[harmonic transition-state theory on r²SCAN+rVV10//rev-vdW-DF2] reaction Mo((CH3)3CN)2(C2H5)Cl* + H* → Mo((CH3)3CN)2Cl* + C2H6* on Mo(110) (remark: the same calculation in rev-vdW-DF2 missed its lab check on barriers; a bond is so stretched that an adsorbate may be little more than its pieces; the barrier may be far too high, as the path may not begin at the reactant's lowest pose): log10 of the forward reaction rate per site in s⁻¹ at unit coverages and 200 °C = 0.3, log10 of the forward reaction rate per site in s⁻¹ at unit coverages and 300 °C = 2.5, log10 of the forward reaction rate per site in s⁻¹ at unit coverages and 400 °C = 4.0
[harmonic transition-state theory on RPBE//rev-vdW-DF2] cyclo[C(C(C)(CH3))CCC(CH2)CHCH](ads) + O(ads) → cyclo[C(C(C)(CH3))CCC(CH)CHCH](ads) + OH(ads) on Ru(0001): log10 of the forward reaction rate per site in s⁻¹ at unit coverages and 200 °C = -1.8, log10 of the forward reaction rate per site in s⁻¹ at unit coverages and 300 °C = 0.9, log10 of the forward reaction rate per site in s⁻¹ at unit coverages and 400 °C = 2.7, log10 of the reverse reaction rate per site in s⁻¹ at unit coverages and 300 °C = 9.8